HSE06 run on Li5Y3 (space group Amm2) (remark: doubtful) finished: transverse wave speed cT in a polycrystalline solid = 2.240 km/s, Debye temperature (elastic) = 252.5 K
PBEsol run on Co2AgAl4 (space group R-3m) finished: transverse wave speed cT in a polycrystalline solid = 3.054 km/s, Debye temperature (elastic) = 424.7 K
SevenNet-l3i5 (machine-learned potential) run on plutonium(III) oxyfluoride (PuOF) (space group P4/nmm), (1 0 0)-oriented surface, film thickness 3.9 Å finished: surface formation energy = 0.52 J m⁻²
PBEsol run on paraelectric barium aluminum oxide, Zr_Al center, site fraction 1/12 finished: calculated widest DOS gap near the Fermi level EF = 3.242 eV, calculated energy of the lowest unoccupied state relative to the highest occupied state = 0.170 eV [measured: undoped BaAl2O4 (P63): band gap 5.8 eV (approximate)]
HSE06 run on ZrSnS3Se (space group Imm2), Nb substituting for Sn, 1 in 4 finished: calculated energy of the lowest unoccupied state relative to the highest occupied state = 0.000 eV
BLYP run on SrCa2WN4 (space group Pmn2_1), Ag_Sr center, site fraction 1/4 finished: cell spin magnetic moment = 0.999 μB, maximum spin magnetic moment on a single atom = 0.198 μB
r2SCAN+SOC run on Ba2ZnSi3 (space group Fmmm), neutral V_Si center (site 2 of 2), 24-atom simulation cell, with respect to the elemental phases finished: defect formation energy = 1.97 eV
r2SCAN run on (1 1 0)-oriented Hf2MoRu surface (space group P4/mmm), film thickness 6.8 Å finished: N(E) within ~0.2 eV of EF = 1.248 states/eV per atom
optPBE-vdW run on ordered Ca2AgIn0.5Ga0.5 (space group R-3m), Zn_Ga center, site fraction 1/4 (remark: doubtful: it includes the strain energy of another functional's geometry) finished: energy of substitution = 0.34 eV
r2SCAN run on Sc3GaAl2N6 (space group P-3m1) finished: unit-cell parameter a = 3.066 Å, length of lattice vector c = 14.81 Å
HSE12 run on (10-10)-oriented Sc3RhGa3Si2 surface (space group P-62m), film thickness 5.7 Å finished: vacuum work function = 3.70 eV
HSE06 run on Pt2Sn5, (10-11) film, about 8 Å thick, with Pb for the outermost Sn finished: calculated energy band gap = 0.00 eV